First-principles data

V₂GaSi [P6₃/mmc] | hybrid DFT (HSE06) | electronic DOS in a window of about ±0.2 eV centered on the Fermi energy 0.562 states/eV per atom
Zr₅Te₄ [I4/m], +1.6% biaxial strain in the (001) plane, other dimensions held | rSCAN | electronic DOS in a window of about ±0.2 eV centered on the Fermi energy 0.633 states/eV per atom
ordered InSe₀.₅S₀.₅ [P2/m] | HLE16 (remark: doubtful) | m_e* 0.36 m_e
RbIBr [Cm], on the lattice of CsIBr | hybrid DFT (HSE06) (remark: doubtful) | m_e* 0.46 m_e